Computed values

| Formula | Case | Functional | Remark | Internuclear distance of the oxygen-silicon bond [Å] | Acceptor···H separation in the H bond accepted from O–H [Å] | Acceptor···H separation in the H bond accepted from N–H [Å] |
|---|---|---|---|---|---|---|
| amorphous SiO₂ with a surface OH density of 4.1 nm⁻² | surface O atom (bonded to Si; accepting an H bond from N, accepting an H bond from O; 0.1 Å below the adsorbate-free surface's top heavy atom) beside reacted HNEt2 (turned into C4H12N (with H from the slab, with no bond to the surface)), at a coverage of 0.69/nm² | r2SCAN+rVV10 | one small patch, and a learned potential made the glass; the surface is metastable, as it has a lower form; other products may be lower | 1.58 | 1.39 | 1.54 |